Computed values

| crystal | space group | case | theory | remark | minimum optical phonon frequency ω_min at the Γ point (imaginary modes negative) [cm⁻¹] |
|---|---|---|---|---|---|
| In2S2Te | Immm, orthorhombic | - | SevenNet-l3i5 (machine-learned potential) | - | -43.86 |
| YPt3B2 | P6/mmm | - | hybrid DFT (HSE06) | - | -87.23 |
| K7RbO4 | Imm2, orthorhombic | - | MACE-MPA-0 (machine-learned potential) | - | 14.00 |
| Ga2SbP2As | Pmm2 | - | PET-MAD-S 1.6 (machine-learned potential) | - | -77.32 |
| Al3Se2S | Immm, orthorhombic | - | PET-MAD-S 1.6 (machine-learned potential) | - | -43.01 |
| CuCo3TiTa | R3m, rhombohedral | - | DFT-PBEsol | - | -84.00 |
| CGa4Cl6O | R3m, rhombohedral | - | rVV10 | - | -57.26 |
| HgMn2S2Te | I-4m2, tetragonal | - | PET-OMat-S (machine-learned potential) | not the ground state | 31.69 |
| Rh3Mn2Ge | P-3m1, trigonal | - | rVV10 | - | 138.8 |
| Cu7Pt2 | Immm, orthorhombic | - | DFT-PBEsol | - | 44.65 |
| Hg3ZnMg2Sr2Si4 | Cm, monoclinic | - | PET-OMat-S (machine-learned potential) | - | 30.32 |
| SnHgSe | P4/nmm, tetragonal | - | PET-OMat-S (machine-learned potential) | doubtful: it relaxed to a cell whose proportions differ from the given one's by over 8% | -36.70 |
| Ca2SrAs2 | P-3m1, trigonal | - | SevenNet-0 (machine-learned potential) | - | 72.40 |
| cubic Laves phase uranium dialuminide | - | uniaxial strain ε = +0.8% along [001] | DFT-PBEsol | - | 10.28 |
| BaCa3Te4 | Cmmm | - | DFT-PBEsol | - | 48.51 |
| Mo14NbCu | Cmmm, orthorhombic | - | MACE-MPA-0 (machine-learned potential) | - | 95.94 |
| RuRhNi3Al5 | P4mm | - | PET-OMat-S (machine-learned potential) | - | 87.78 |
| SnNi4Ag | F-43m, cubic | - | DFT (r2SCAN) | - | 82.87 |
| CuCo2W | I4/mmm, tetragonal | - | hybrid DFT (HSE06) | - | 145.6 |
| CoPtNi6 | P-6m2 | - | PET-OMat-S (machine-learned potential) | - | 111.6 |
| Ga5NiMg | P4/mmm, tetragonal | - | DFT-PBEsol | - | 75.85 |
| Cu5Ge | R32, rhombohedral | - | MACE-MPA-0 (machine-learned potential) | - | 94.16 |
| Cd2Cu2Mg3P4 | P-3m1, trigonal | - | PET-OMat-S (machine-learned potential) | - | 43.92 |
| PdOF3 | C2/m, monoclinic | - | rVV10 | - | -96.68 |
| NbW2S5Te | P3m1, trigonal | - | HSE06+D3(BJ) | - | 26.09 |
| CuN2 | R-3m, rhombohedral | - | rev-vdW-DF2 | - | 334.5 |
| Co2Pd3Ni | C2/m | - | MACE-MPA-0 (machine-learned potential) | - | 97.30 |
| AlIn7As2Sb6 | Pm, monoclinic | - | PET-MAD-S 1.6 (machine-learned potential) | - | 36.81 |
| Ti8Sn | I4/mmm | - | PET-MAD-S 1.6 (machine-learned potential) | - | 120.1 |
| CoP2 (cobalt diphosphide) | Pa-3, cubic | - | PET-OMat-S (machine-learned potential) | - | 63.96 |
| V3MoCo3Al | P-6m2 | - | PET-OMat-S (machine-learned potential) | - | -34.84 |
| C2H5N7O4 | P21/c, monoclinic | at p = 1 GPa | rVV10 | - | 45.98 |